Simulation summary

With r2SCAN meta-GGA, we obtain for half-Heusler HfPdSn a magnetic moment of 0.00 μB/atom.
Calculations on cubic SmRh6Be2In in No. 225 with r2SCAN meta-GGA (remark: 4f moments left out) yield a magnetic moment of 0.00 μB/atom.
With r2SCAN meta-GGA, we obtain for hexagonal ScAgGe in No. 189 a magnetic moment of 0.00 μB/atom.
Calculations on Tl3BaCl5 in P212121 with r²SCAN+rVV10 yield a magnetic moment of 0.00 μB/atom.
Calculations on K2Sr2Co2O7 in P-31m with r²SCAN+U yield a magnetic moment of 0.00 μB/atom.
Calculations on trigonal MgGeTeO6 in No. 149 with r2SCAN meta-GGA yield a magnetic moment of 0.00 μB/atom.
With r²SCAN+U, we obtain for tetragonal Na5Mn24O48 in No. 83 (remark: the magnetic order is undecided) a magnetic moment of 1.00 μB/atom.
With r2SCAN meta-GGA, we obtain for MgSiO3 in Cc a magnetic moment of 0.00 μB/atom.
With r²SCAN+U, we obtain for monoclinic CuFeCl6 in No. 13 a magnetic moment of 0.00 μB/atom.
Calculations on hexagonal Ta5Si4 in No. 191 with r2SCAN meta-GGA yield a magnetic moment of 0.00 μB/atom.
With r²SCAN+rVV10, we obtain for orthorhombic MnSiTe2 in No. 31 a magnetic moment of 0.00 μB/atom.
Calculations on orthorhombic TaMn2Pt3Sb3 in No. 44 with r2SCAN meta-GGA yield a magnetic moment of 0.00 μB/atom.
Calculations on monoclinic NaMnF4 in No. 14 with HSE06 hybrid DFT yield a magnetic moment of 0.67 μB/atom.
With r²SCAN+U+rVV10, we obtain for orthorhombic Co2CrBr6 in No. 58 a magnetic moment of 0.00 μB/atom.
With HSE06 hybrid DFT, we obtain for hexagonal LaTeF in No. 194 a magnetic moment of 0.00 μB/atom.
Calculations on trigonal KNaSi8 in No. 156 with r²SCAN+rVV10 yield a magnetic moment of 0.00 μB/atom.
With r²SCAN+U, we obtain for rhombohedral MnCr2O7 in No. 148 a magnetic moment of 0.00 μB/atom.
With DFT (PBE), we obtain for tetragonal USnP2 in No. 129 a magnetic moment of 0.58 μB/atom.
Calculations on rhombohedral LuBiO3 in No. 161 with r2SCAN meta-GGA yield a magnetic moment of 0.00 μB/atom.
With r2SCAN meta-GGA, we obtain for hexagonal LaSc3O6 in No. 176 a magnetic moment of 0.00 μB/atom.
With DFT (PBE), we obtain for tetragonal beryllium fluoride (BeF2) in No. 131 a magnetic moment of 0.00 μB/atom.
With r²SCAN+U, we obtain for tetragonal iron antimonate (FeSbO4) in No. 109 a magnetic moment of 0.00 μB/atom.
Calculations on orthorhombic rubidium tetrafluoroberyllate (Rb2BeF4) in No. 62 with r²SCAN+rVV10 yield a magnetic moment of 0.00 μB/atom.
With DFT (PBE), we obtain for orthorhombic LiMnSnO4 in No. 74 a magnetic moment of 0.00 μB/atom.